orthorhombic disilicon dinitride oxide, hydrogen diffusing interstitially, q=+1; CCSD(T) embedded in RPA+ (remark: this method missed its lab check); migration barrier (along [0 0 1]) 1.73 eV
rock-salt magnesium monoxide, aluminum diffusing interstitially, q=+1; HSE; migration barrier (in all three dimensions) 1.60 eV
polar orthorhombic hafnium(IV) oxide, migration of the hafnium vacancy, q=-4; RPA+ on r²SCAN's orbitals (remark: In 96 sites r2SCAN's value is 4.78 eV, so it may not be converged with the cell's size; not checked against measurements); migration barrier (one hop, over the second shortest distance, 3.47 Å) 4.71 eV
BaCuScTe2Se (Cmcm), copper diffusing interstitially, ion charge: 1, path: the easiest; r²SCAN+rVV10 on a learned potential's paths; migration barrier 0.51 eV
rutile tin(IV) oxide, copper diffusing interstitially, q=+2, unpaired electrons: 1; HSE; migration barrier (along [0 0 1]) 0.29 eV
LiTaO3, Na migration by the interstitial mechanism, rhombohedral, charge +1; HSE (remark: this method missed its lab check); migration barrier (in all three dimensions) 2.29 eV
GeO2 (P3121), Hf migration by the interstitial mechanism, α-quartz, charge +4; r²SCAN; migration barrier (along [0 0 1]) 1.11 eV; upper bound on the migration barrier (in all three dimensions) 1.65 eV
4H-carborundum, beryllium diffusing interstitially, q=+2; HSE (remark: this method missed its lab check); migration barrier (within the (0 0 1) plane) 1.96 eV
EuTl3 (Pm-3m), thallium diffusing interstitially, path: the easiest; r²SCAN on a learned potential's paths; migration barrier 0.08 eV
BaTa(PO4)2 (C2/m), Ba migration by the vacancy mechanism, charge: 2, path: the easiest; r²SCAN on a learned potential's paths; migration barrier 1.77 eV
wurtzite aluminium nitride, ruthenium diffusing interstitially, q=+2; r²SCAN (remark: this method missed its lab check); migration barrier (within the (0 0 1) plane) 3.28 eV
In2O3, Ni migration by the interstitial mechanism, bixbyite, charge +2, unpaired electrons: 2; HSE (remark: this method missed its lab check); migration barrier (in all three dimensions) 1.24 eV
zinc-blende aluminium arsenide, vacancy-assisted diffusion of substitutional beryllium on aluminum sites, q=-4; HSE (remark: The guest and the vacancy have formal charges of one sign, so they may repel, and be kept together only by the definition); migration barrier (in all three dimensions) 1.90 eV; top of the highest hop in which the guest moves 1.90 eV
diamond-cubic elemental silicon, indium diffusing interstitially, q=+1; HSE; migration barrier (in all three dimensions) 1.25 eV
anatase titanium(IV) oxide, argon diffusing interstitially, q=0; HSE (remark: this method missed its lab check); migration barrier (in all three dimensions) 0.52 eV
CaF2 (Fm-3m), Hf migration by the interstitial mechanism, fluorite-type, charge +2, unpaired electrons: 2; HSE; migration barrier (in all three dimensions) 2.76 eV
wurtzite zinc monoxide, fluorine diffusing interstitially, q=-1; HSE; migration barrier (within the (0 0 1) plane) 0.77 eV
rhombohedral yttrium oxide fluoride, boron diffusing interstitially, q=+3; CCSD(T) embedded in RPA+ (remark: In r2SCAN a form with the displaced host atom further from the guest, or the host further rearranged, lies up to 0.2 eV below the lowest compact form; In r2SCAN the search met a form with two or more host atoms on other elements' sites, 1.2 eV under the path's top; this method missed its lab check); migration barrier (within the (0 0 1) plane) 1.01 eV
wurtzite gallium mononitride, hafnium diffusing interstitially, q=+2; r²SCAN (remark: In r2SCAN a form with the displaced host atom further from the guest, or the host further rearranged, lies up to 0.1 eV below the lowest compact form; this method missed its lab check); migration barrier (within the (0 0 1) plane) 1.91 eV
WC-type niobium(III) nitride, migration of the nitrogen vacancy, path: the easiest; r²SCAN on a learned potential's paths; migration barrier 3.74 eV
zinc-blende ZnS, nitrogen diffusing interstitially, q=-1; HSE; migration barrier (in all three dimensions) 1.66 eV
SrBiO3 (P2_1/c), migration of the strontium vacancy, ion charge: 2, path: the easiest; HSE06 on a learned potential's paths; migration barrier 1.90 eV
wolframite indium orthoniobate, migration of the indium vacancy, ion charge: 3, path: the easiest; r²SCAN on a learned potential's paths; migration barrier 2.39 eV
α-quartz silicon(IV) oxide, vacancy-assisted diffusion of substitutional sulfur on oxygen sites, q=0; RPA+ on r²SCAN's orbitals (remark: At the highest saddle the closed shell isn't the lowest electronic state; this method missed its lab check); migration barrier (along [0 0 1]) 5.03 eV